Al(N(CH3)2)2(CH3) adsorbed on Al-terminated γ-TiAl(110) by detailed balance with unit sticking on RPBE//rev-vdW-DF2 (remark: the same calculation in rev-vdW-DF2 missed its lab check on binding energies) => log10 k_des(200 °C) in s⁻¹ 8.6, log10 k_des(300 °C) in s⁻¹ 10.7, log10 k_des(400 °C) in s⁻¹ 12.1
SiH₂F₂ on Si-terminated NbSi₂(10-12) by detailed balance with unit sticking on rev-vdW-DF2 (remark: this method missed its lab check on binding energies; some starts fell apart, so it may be short-lived) => log10 k_des(200 °C) in s⁻¹ 8.2, log10 k_des(300 °C) in s⁻¹ 9.7, log10 k_des(400 °C) in s⁻¹ 10.8
Al(CH₃)I₂ adsorbed on the Mo(111) surface by detailed balance with unit sticking on RPBE//rev-vdW-DF2 (remark: the same calculation in rev-vdW-DF2 missed its lab check on binding energies) => log10 k_des(200 °C) in s⁻¹ -10.9, log10 k_des(300 °C) in s⁻¹ -5.8, log10 k_des(400 °C) in s⁻¹ -2.3
cyclo[C(CCH2)CHCHCHCH] adsorbed on Ru/Si-terminated CsCl-type RuSi(110) by detailed balance with unit sticking on r2SCAN+rVV10//rev-vdW-DF2 (remark: the same calculation in rev-vdW-DF2 missed its lab check on binding energies) => log10 k_des(200 °C) in s⁻¹ -10.1, log10 k_des(300 °C) in s⁻¹ -4.8, log10 k_des(400 °C) in s⁻¹ -1.2